{"compound": "(101)-oriented α-cristobalite SiO2 with surface concentrations of 2.4 × 10¹⁴ OSi(CH3)3/cm² and 2.4 × 10¹⁴ OH/cm²", "system": "O atom (in a molecule with no bond to the surface; bonded to C and Hf; one of 4 alike) of intact adsorbed Hf(OMe)4, adsorbate coverage of 0.61 per nm²", "method": "PBEsol ΔSCF on r2SCAN+rVV10 geometries", "remark": "its lab check passed, but had no case like this; one of several forms of this termination", "BE(O 1s) relative to E_vac of the surface prior to adsorption (single-line experimental calibration) [eV]": 536.52, "XPS chemical shift of O 1s from the substrate component [eV]": -0.70}
{"compound": "(001)-oriented monoclinic HfO2 after surface hydroxylation (7.6 × 10¹⁴ OH/cm² in bridging sites)", "system": "surface O atom (bonded to 2 Hf, and to Mo of the adsorbate; 0.1 Å below the adsorbate-free surface's top heavy atom; O-Hf 2.05 to 2.14 Å, O-adsorbate Mo 2.00 Å; one of 2 alike) beside the adsorbed product of the step O-H* + O-MoO2Cl* → (O)2MoO2* + HCl (earlier: MoO2Cl2 binds at O-H and loses Cl as HCl), adsorbate coverage of 0.95 per nm²", "method": "r2SCAN ΔSCF on r2SCAN+rVV10 geometries", "remark": "its lab check passed, but had no case like this; the product may have lower forms", "BE(O 1s) relative to E_vac of the surface prior to adsorption (single-line experimental calibration) [eV]": 535.31, "XPS chemical shift of O 1s from the substrate component [eV]": 0.01, "ΔBE_initial(O 1s) vs. substrate peak [eV]": 0.00, "final-state contribution to the O 1s core-level shift relative to the substrate peak [eV]": 0.01}